With PBEsol on HSE06 geometries, we obtain for an N dangling bond (backed by two Ga and one Al) with O in place of the N (charge 0; 1.1 Å into the Al0.25Ga0.75N from the interface at the N face (000-1) of Al0.25Ga0.75N; nearest its centre are O at 0.0 Å, Al at 1.8 Å and Ga at 1.9 Å) in a stack of SiO2 on the polar planes of Al0.25Ga0.75N (remark: atoms' shifts narrowly missed their lab check; one small model of the interface) an initial-state shift in the 2p binding energy of one aluminum atom caused by the defect centered 1.8 Å away of 0.16 eV, a defect-induced initial-state Ga 2p binding-energy shift averaged over 2 atoms 1.9 Å from the defect center of 0.14 eV, an initial-state shift in the 2p binding energy of one gallium atom caused by the defect centered 2.9 Å away of -0.01 eV, a defect-induced initial-state N 1s binding-energy shift averaged over 2 atoms 2.9 Å from the defect center of -0.03 eV, an initial-state shift in the 1s binding energy of one nitrogen atom caused by the defect centered 3.0 Å away of 0.00 eV and a defect-induced initial-state N 1s binding-energy shift averaged over 2 atoms 3.1 Å from the defect center of 0.04 eV.

With PBEsol on HSE06 geometries, we obtain for interstitial O (charge -2; 3.4 Å into the amorphous Al2O3 from the interface; nearest its centre are O at 0.0 Å, Al at 1.8 Å and Al at 1.8 Å) in a stack of o-Hf0.5Zr0.5O2(100) on a-Al2O3 (remark: atoms' shifts narrowly missed their lab check; one small model of the interface; the alloy is an ordered stand-in; includes a wider rearrangement of the stack; a lower structure may be missing) a defect-induced initial-state Al 2p binding-energy shift averaged over 2 atoms 1.8 Å from the defect center of -0.55 eV, an initial-state shift in the 2p binding energy of one aluminum atom caused by the defect centered 1.9 Å away of -0.64 eV, an initial-state shift in the 1s binding energy of one oxygen atom caused by the defect centered 2.3 Å away of -1.54 eV, a defect-induced initial-state O 1s binding-energy shift averaged over 2 atoms 2.5 Å from the defect center of -0.64 eV, an initial-state O 1s core-electron binding energy shift (ΔCEBE) induced by the defect on one atom lying 2.7 Å from its centre, the lower in value of 2 classes at that radius of -0.57 eV and an initial-state O 1s BE shift due to the defect for the atom with the higher of 2 distinct values 2.7 Å from its center of -0.19 eV.

With PBEsol on HSE06 geometries, we obtain for an O vacancy (charge +2; 4.2 Å into the amorphous Al2O3 from the interface; nearest its centre are Al at 1.9 Å, O at 2.0 Å and O at 2.1 Å) in a stack of bilayer of a-HfO2 on top of a-Al2O3 (remark: atoms' shifts narrowly missed their lab check; one small model of the interface; includes a wider rearrangement of the stack) an initial-state shift in the 2p binding energy of one aluminum atom caused by the defect centered 3.2 Å away of 0.40 eV, an initial-state shift in the 1s binding energy of one oxygen atom caused by the defect centered 3.2 Å away of 0.17 eV, an initial-state O 1s core-electron binding energy shift (ΔCEBE) induced by the defect on one atom lying 3.4 Å from its centre, the lower in value of 2 classes at that radius of -0.21 eV, an initial-state O 1s BE shift due to the defect for the atom with the higher of 2 distinct values 3.4 Å from its center of 0.65 eV and an initial-state shift in the 2p binding energy of one aluminum atom caused by the defect centered 3.5 Å away of 0.33 eV.

Calculations on an O vacancy (charge +2; 4.3 Å into the amorphous Al2O3 from the interface; nearest its centre are Al at 2.0 Å, O at 2.0 Å and Al at 2.1 Å) in a stack of bilayer of a-Al2O3 on top of a-InGaZnO4 with PBEsol on HSE06 geometries (remark: atoms' shifts narrowly missed their lab check; one small model of the interface; includes a wider rearrangement of the stack) yield an initial-state shift in the 2p binding energy of one aluminum atom caused by the defect centered 2.3 Å away of 0.52 eV, an initial-state shift in the 1s binding energy of one oxygen atom caused by the defect centered 2.4 Å away of 0.76 eV, an initial-state O 1s core-electron binding energy shift (ΔCEBE) induced by the defect on one atom lying 2.7 Å from its centre, the lower in value of 2 classes at that radius of 0.82 eV, an initial-state contribution to the defect-induced O 1s binding-energy shift ΔEB, averaged over 2 atoms 2.7 Å from the defect center (algebraically higher of 2 distinct shifts at that distance) of 0.93 eV, an initial-state shift in the 1s binding energy of one oxygen atom caused by the defect centered 2.9 Å away of 0.62 eV and an initial-state O 1s core-electron binding energy shift (ΔCEBE) induced by the defect on one atom lying 3.2 Å from its centre, the lower in value of 2 classes at that radius of 0.10 eV.

With PBEsol on HSE06 geometries, we obtain for an O vacancy with added 2 H (charge 0; 0.8 Å into the amorphous Al2O3 from the interface; nearest its centre are H at 0.7 Å, H at 1.2 Å and Al at 1.7 Å) in a stack of bilayer of a-Al2O3 on top of a-SiO2 (remark: atoms' shifts narrowly missed their lab check; one small model of the interface) an initial-state shift in the 2p binding energy of one aluminum atom caused by the defect centered 1.7 Å away of 0.71 eV, an initial-state shift in the 2p binding energy of one silicon atom caused by the defect centered 2.1 Å away of 0.37 eV, an initial-state shift in the 1s binding energy of one oxygen atom caused by the defect centered 2.5 Å away of 0.12 eV, an initial-state shift in the 1s binding energy of one oxygen atom caused by the defect centered 2.6 Å away of 0.30 eV, an initial-state shift in the 1s binding energy of one oxygen atom caused by the defect centered 2.7 Å away of 0.36 eV and an initial-state shift in the 1s binding energy of one oxygen atom caused by the defect centered 2.8 Å away of 0.20 eV.